crystal & case & method & remark & adsorption energy (negative if bound) [eV] \\
\hline
ZnEt2 adsorbed on bare anatase TiO2(101) & not dissociated, surface concentration 0.52E14 cm-2 & RPBE-D3//r2SCAN+rVV10 & not checked against measurements & -0.74 \\